With PET-MAD-S 1.6 (machine-learned potential), we obtain for tetragonal YTi<sub>2</sub>N<sub>3</sub> (space group I4/mmm, No. 139) (lattice fixed to that of YZr<sub>2</sub>N<sub>3</sub>) a lowest optical phonon at the zone centre (negative if imaginary) of -177.9 cm⁻¹.
Calculations on CaLa2SbN (space group P4/mmm) with DFT (PBEsol) yield a lowest optical phonon at the zone centre (negative if imaginary) of 89.63 cm⁻¹.
Calculations on cubic Hg<sub>3</sub>PtSn<sub>8</sub> (space group Pm-3m, No. 221) (lattice fixed to that of Zn<sub>3</sub>PtSn<sub>8</sub>) with DFT (PBEsol) yield a lowest optical phonon at the zone centre (negative if imaginary) of 38.79 cm⁻¹.
Calculations on L12 Pd3Sn (space group Pm-3m) with vdW-DF3-opt1 yield a lowest optical phonon at the zone centre (negative if imaginary) of 112.6 cm⁻¹.
With DFT (PBEsol), we obtain for hexagonal CsLuO<sub>2</sub> (space group P6<sub>3</sub>/mmc, No. 194) (lattice fixed to that of RbLuO<sub>2</sub>) a lowest optical phonon at the zone centre (negative if imaginary) of 43.84 cm⁻¹.
With DFT (r2SCAN), we obtain for rhombohedral Na<sub>2</sub>ScO<sub>6</sub>Cl (space group R-3, No. 148) a lowest optical phonon at the zone centre (negative if imaginary) of 80.98 cm⁻¹.
Calculations on trigonal TiMoGeC<sub>3</sub> (space group P3m1, No. 156) with PET-MAD-S 1.6 (machine-learned potential) yield a lowest optical phonon at the zone centre (negative if imaginary) of 48.56 cm⁻¹.
Calculations on trigonal Sr<sub>2</sub>CaO<sub>3</sub> (space group P-3m1, No. 164) (ε<sub>biax</sub> = -1% in the (0001) plane) with DFT (r2SCAN) yield a lowest optical phonon at the zone centre (negative if imaginary) of 102.3 cm⁻¹, a mean lattice thermal conductivity at 300 K of 9.601 W/(m K), a lattice thermal conductivity across the c axis at 300 K of 9.737 W/(m K), a lattice thermal conductivity along the c axis at 300 K of 9.327 W/(m K) and a mean lattice thermal conductivity at 300 K with a single isotope of each element of 9.644 W/(m K).
Calculations on tetragonal Mg<sub>2</sub>CdZnO<sub>4</sub> (space group P-4m2, No. 115) with DFT (PBEsol) yield a lowest optical phonon at the zone centre (negative if imaginary) of 77.05 cm⁻¹, a mean electronic relative permittivity of 4.205 and a long-wavelength refractive index (mean over directions) of 2.051.
With DFT (r2SCAN), we obtain for rhombohedral Li<sub>2</sub>YO<sub>6</sub>I (space group R-3, No. 148) (under 16 GPa) a lowest optical phonon at the zone centre (negative if imaginary) of 173.4 cm⁻¹, a mean electronic relative permittivity of 3.428, a long-wavelength refractive index (mean over directions) of 1.851 and a birefringence (extraordinary less ordinary index) of 0.024.
Calculations on rhombohedral BaCaBiAsO<sub>6</sub> (space group R3, No. 146) with MACE-MPA-0+D3(BJ) (machine-learned potential) yield a lowest optical phonon at the zone centre (negative if imaginary) of 114.7 cm⁻¹.
Calculations on hexagonal ScTe (space group P6<sub>3</sub>/mmc, No. 194) with DFT (r2SCAN) yield a lowest optical phonon at the zone centre (negative if imaginary) of 75.03 cm⁻¹.
With PET-OMAD-S (machine-learned potential), we obtain for cubic BaSrAgBi (space group F-43m, No. 216) a lowest optical phonon at the zone centre (negative if imaginary) of 50.35 cm⁻¹.
Calculations on tetragonal Zn<sub>2</sub>ScSn (space group P4/mmm, No. 123) with DFT (LDA) yield a lowest optical phonon at the zone centre (negative if imaginary) of 94.92 cm⁻¹.
With DFT (PBEsol), we obtain for hexagonal Sn<sub>2</sub>CGe (space group P6<sub>3</sub>mc, No. 186) (ε<sub>biax</sub> = -3.6% in the (10-10) plane) a lowest optical phonon at the zone centre (negative if imaginary) of 29.16 cm⁻¹.
With PET-OMat-S (machine-learned potential), we obtain for tetragonal TbCuP<sub>2</sub> (space group I-4m2, No. 119) a lowest optical phonon at the zone centre (negative if imaginary) of 70.50 cm⁻¹.